DFT results

[Cu(C2HO4)(H2O)2] dissolved in water, roughly seesaw, singlet, ligand bound by 2 carboxyl O, protonated at carboxyl O; ligand, in any protonation state: oxalate
functional: B3LYP-D4/C-PCM with no outer waters
shortest bond length from Cu to the ligand's carboxyl O: 1.975 Å
longest bond length from Cu to the ligand's carboxyl O: 2.501 Å
shortest bond length from Cu to water: 2.003 Å
longest bond length from Cu to water: 2.282 Å